Compound  Space group  Case  Theory  Remark  Result  experiment
ScVTe2O8  P21/c  Te on V's site  r2SCAN+rVV10 with HSE06 band edges  -  transition level above valence band (+1/-1) 2.09 eV; transition level below conduction band (+1/-1) 1.91 eV  -
4H-SiC  -  P_C, site 2a at 0 0 0.19  HSE06  further charges may be stable  transition level above valence band (+1/0) 3.09 eV  SiC (4H, P63mc): defect level below the conduction band 53 meV (for P, donor, hexagonal site, electrical measurements)
monoclinic LaTaO4  P21/c  Co on Ta's site  HSE06  further charges may be stable  transition level above valence band (+4/+3) 0.62 eV; transition level below conduction band (+4/+3) 4.41 eV  -
Ca2CuZn2P3  P63/mmc  Cr on Zn's site  DD-RSH-CAM  -  transition level above valence band (0/-1) 0.19 eV; transition level below conduction band (0/-1) 0.75 eV  -
CuAu-I-type GaSb0.5As0.5  -  As_i  HSE06  -  transition level above valence band (+1/0) 0.04 eV; transition level below conduction band (+1/0) 0.62 eV; transition level above valence band (0/-1) 0.40 eV; transition level below conduction band (0/-1) 0.26 eV  -
alpha-quartz GeO2  -  F_O–P_Ge pair  r²SCAN  F_O–P_Ge(0) has rearranged away from the named sites  transition level above valence band (+2/0) 2.77 eV  -
TiSiO4  F-43m  Nb on Ti's site  r2SCAN with HSE06 band edges  further charges may be stable  transition level above valence band (+1/0) 4.60 eV; transition level below conduction band (+1/0) 1.26 eV  -
ordered InAs0.5P0.5  No. 122  As_i  HSE06  -  transition level above valence band (+1/0) 0.91 eV; transition level below conduction band (+1/0) 0.00 eV  -